With ωB97M-V/SMD//B3LYP-D4, we obtain for the intermediate in the aqueous cleavage of the Ge-F bond of Ge(OH)3-F by F⁻ (3 further explicit waters, etchant at 1 mol/L, associative path; at this point: adduct) a Wiberg bond index of the Ge–F bond to the leaving group of 0.49, a central Ge atomic charge (IAO) of 1.80 e and an IAO partial charge of the leaving fluorine atom of -0.65 e.